Simulation summary

MgScNi$_{4}$ [F$\bar{4}$3m, cubic] by PBEsol -> bulk modulus 152 GPa
Sr$_{6}$Te$_{2}$S$_{3}$Se [C2, monoclinic] by PET-OMAD-S (machine-learned potential) -> bulk modulus 41 GPa
ZrNiSi [Imma] by HSE06 -> calculated band gap E$_{g}$ 0.00 eV
NiPdAu$_{2}$In$_{8}$ [I4/mmm, tetragonal] by PBEsol -> DOS within ~0.4 eV of E$_{F}$ 0.366 states/eV per atom, isotropic shear modulus μ (Hill approximation) 26.49 GPa, Young's modulus E in the Hill approximation 71.94 GPa, elastic tensor component C$_{11}$ 117.1 GPa, elastic tensor component C$_{12}$ 67.40 GPa, elastic tensor component C$_{13}$ 67.83 GPa
Ca$_{2}$MgAl$_{3}$ [R$\bar{3}$m, rhombohedral] by PET-MAD-S 1.6 (machine-learned potential) -> isotropic shear modulus μ (Hill approximation) 33.67 GPa, Young's modulus E in the Hill approximation 80.85 GPa, elastic tensor component C$_{11}$ 88.48 GPa, elastic tensor component C$_{12}$ 23.27 GPa, elastic tensor component C$_{13}$ 21.12 GPa, elastic tensor component C$_{33}$ 97.45 GPa
PdAu2In [F-43m] by r²SCAN-L -> volume per atom 18.0 Å³/atom
InNiSn [P4/nmm, tetragonal] by r2SCAN -> volume per atom 19.4 Å³/atom
LaNiO$_{2}$ [P4/mmm, tetragonal], (001) biaxial strain, ε = -2.4% by r2SCAN (remark: doubtful) -> volume per atom 12.7 Å³/atom
Ga$_{4}$AlAsSb$_{4}$ [R3m, rhombohedral] by PET-OMAD-S (machine-learned potential) -> volume per atom 27.5 Å³/atom
SrGe$_{2}$Br$_{6}$ [C2/m, monoclinic] by vdW-DF-C09 -> volume per atom 30.1 Å³/atom
Ti$_{2}$RhAl$_{5}$ [Cmmm, orthorhombic] by PBEsol -> intrinsic resistivity at 300 K 22.5 uOhm cm
La$_{3}$Ga$_{2}$ [I4/mmm, tetragonal], (001) biaxial strain, ε = -3% by SCAN+rVV10 -> DOS within ~0.2 eV of E$_{F}$ 0.994 states/eV per atom, E$_{strain}$ 6.718 meV per atom, average in-plane normal stress (+ tensile, − compressive) -0.977 GPa
YFe$_{2}$Ga$_{2}$C [P4/mmm, tetragonal], (001) biaxial strain, ε = -3% by SOGGA -> volume per atom 12.6 Å³/atom
Sr$_{3}$PtO$_{4}$ [I4/mmm, tetragonal], constrained to the Ba$_{3}$PtO$_{4}$ lattice by SOGGA11 -> lowest optical-branch frequency at the BZ center (negative for an imaginary mode) -99.25 cm-1
Cd$_{6}$Hg$_{2}$Se$_{5}$Te$_{3}$ [P3m1, trigonal] by r2SCAN -> lowest optical-branch frequency at the BZ center (negative for an imaginary mode) 13.60 cm-1
CaSnTe$_{2}$ [P4/mmm, tetragonal] by LDA -> lowest optical-branch frequency at the BZ center (negative for an imaginary mode) 29.69 cm-1